{"formula": "reaction of adsorbed Ta(CH3)2NCl2 with adsorbed H to form adsorbed Ta(CH3)NCl2 and CH4 on the N-terminated (10-11) surface of ε-TaN", "xc": "harmonic transition-state theory on rev-vdW-DF2", "remark": "this method missed its lab check on barriers; a lower path, on which other bonds change too, may exist; a much lower path may exist", "log10 of the forward rate constant in site⁻¹ s⁻¹ at 200 °C and unit coverages": -6.1, "log10 of the forward rate constant in site⁻¹ s⁻¹ at 300 °C and unit coverages": -2.7, "log10 of the forward rate constant in site⁻¹ s⁻¹ at 400 °C and unit coverages": -0.3, "log10(k_rev/s⁻¹) at 300 °C, per site at unit coverages": -5.5}
{"formula": "amorphous SiBCN containing 8 atomic percent hydrogen (modeled as Si28B24N54C8H10)", "case": "reaction B-C + H2 → B-H + H-C of one molecule with one B-C bond, at one 1.57 Å bond picked as typical, with the attacked B bonded to 2 N and 1 C, and the leaving C to 2 B and 2 Si at angles of 108°, 113° and 114° to the bond", "xc": "r2SCAN on r2SCAN+rVV10 geometries", "remark": "the same calculation in r2SCAN+rVV10 missed its lab check on reaction energies; the glass is a bond-switching model; this glass's gap and easiest reactions may be those of defects", "energy of reaction from the separated gas molecule and glass, negative when energetically favored [eV]": 0.12}
{"formula": "reaction Ru(C2H5)Cp(CO)2* → Ru(C2H5)Cp(CO)* + CO* on Ru(10-11)", "xc": "optB88-vdW//rev-vdW-DF2", "remark": "the same calculation in rev-vdW-DF2 missed its lab check; the saddle is mainly another motion than the bond's breaking", "energy barrier for the surface reaction from the adsorbed initial state [eV]": 0.13, "transition-state energy relative to the gas-phase reactant [eV]": -3.04}
{"formula": "Co substituting for Si at the coincidence interface of B20 CoSi(001) with O-terminated α-quartz SiO2(0001)", "case": "one antisite atom per 1.54 nm², matched at 8:7 surface cells, rotated by 0°, SiO2 strained by 2.9% and 1.8%", "xc": "RPBE", "remark": "not checked against measurements; an idealized interface, with no sites tried inside the SiO2; the partner has distorted; the host has moments that may be an artifact; the interface was relaxed in a higher electronic state", "E_seg,min (from a substitutional site in bulk CoSi, negative if bound) [eV]": -0.42}
{"formula": "orthorhombic NiSi", "sg": "Pnma", "case": "copper diffusion via vacancies, on Ni's site, paired with a vacancy of Ni, axes b < a < c, rich limits set by the pure elements or spontaneous vacancies, ignoring other compounds", "xc": "r2SCAN", "remark": "this method missed its lab check; diffusion in real samples may be far faster", "Ea for diffusion, equilibrium cv, Ni-rich [eV]": 4.36, "Ea for diffusion, equilibrium cv, Si-rich [eV]": 3.42}
{"formula": "amorphous In-Ga-Zn oxide (In:Ga:Zn = 5:1:6)", "case": "In atom (bonded to 5 O; 2.86 Å from the defect) at interstitial H (charge -1; as a hydroxyl; nearest metals Zn at 2.4 Å, In at 2.6 Å, In at 2.8 Å, In at 2.9 Å and In at 3.1 Å)", "xc": "r2SCAN", "remark": "not checked against measurements; a learned potential made the glass; metals trap two of the electrons, and in HSE06 such forms are almost never as stable as charge +1; includes a lasting rearrangement of the glass; without the cell's charged background, about 0.2 eV higher per unit of positive charge; with the core hole its sign may differ", "initial-state In 1s core-level shift (CLS) from the mean In binding energy in the defect-free film [eV]": -0.33, "In 1s BE shift (initial state only, same atom, defective minus pristine) [eV]": -0.24}
{"formula": "underdense amorphous InGaZnO4 of density 5.53 g/cm³", "case": "O atom (bonded to 2 In, 1 Ga and 1 Zn; 3.95 Å from the defect) at an O vacancy holding one H (charge -1; as H on metal; the missing O was bonded to 4 In; nearest metals In at 1.9 Å, In at 2.0 Å, In at 2.5 Å, In at 2.7 Å and Ga at 3.6 Å)", "xc": "r2SCAN", "remark": "not checked against measurements; a learned potential made the glass; metals trap two of the electrons, and in HSE06 such forms are almost never as stable as charge +1; includes a lasting rearrangement of the glass; without the cell's charged background, about 0.2 eV higher per unit of positive charge; with the core hole its sign may differ", "initial-state O 1s core-level shift (CLS) from the mean O binding energy in the defect-free film [eV]": 0.01, "O 1s BE shift (initial state only, same atom, defective minus pristine) [eV]": -0.03}
{"formula": "α-cristobalite SiO2(101) with a surface NH2 density of 4.9 nm⁻²", "case": "surface Si atom (bonded to 3 O and N; 1.5 Å below the surface's top heavy atom; one of 4 alike)", "xc": "r2SCAN+rVV10", "remark": "one of several forms of this termination; the surface is metastable, as it has a lower form", "distance from Si to its nearest bonded O neighbour [Å]": 1.62, "longest Si–O bond length [Å]": 1.63, "r(Si-N) [Å]": 1.71}
{"formula": "amorphous In-Ga-Zn oxide (In:Ga:Zn = 2:1:1)", "case": "O atom (bonded to 2 In and 1 Ga; 2.95 Å from the defect) at an O vacancy (charge 0; the missing O was bonded to 2 Ga and 1 Zn; nearest metals Ga at 1.4 Å, Ga at 1.5 Å, Zn at 2.1 Å, Ga at 2.8 Å and Ga at 3.7 Å)", "xc": "r2SCAN", "remark": "such values missed their lab check; a learned potential made the glass", "¹⁷O NMR quadrupolar coupling parameter C_Q [MHz]": 4.92, "EFG asymmetry parameter η": 0.09}
{"formula": "a free-standing (001) film of 12 cation layers cut from polar orthorhombic (Pca21) Hf0.5Zr0.5O2", "case": "polar axis c, Hf and Zr in alternate planes, with 1 × (F⁻ added on the positive face and O replaced by F on the negative face) per 26 Å² cell", "xc": "one-shot HSE06 on r2SCAN+rVV10 orbitals and geometries", "remark": "not checked against measurements; the k-mesh can miss a band edge", "electron affinity (EA) based on the bulk conduction band edge, on the face with positive polarisation charge [eV]": 1.84, "bulk-based EA of the negatively polarized surface [eV]": 2.30}
{"formula": "monoclinic HfO2", "sg": "P21/c", "case": "interstitial N, charge 0, spin 1/2, about C1 symmetry, nucleus: O with 3 Hf at 2.04 to 2.11 Å, 3.18 Å from the atom with the most spin", "xc": "PBEsol on HSE06 geometries", "remark": "the sign means little, as η is near 1", "¹⁷O NQCC [MHz]": 0.73}
{"formula": "non-polar orthorhombic (Pbcn) HfO2 with uncompensated vacancies on 1.56% of the O sites", "case": "stress-free, Hf32O63 cell", "xc": "HSE06 on r2SCAN+rVV10 geometries", "remark": "not checked against measurements", "theoretical band gap (counting any defect levels) [eV]": 2.86}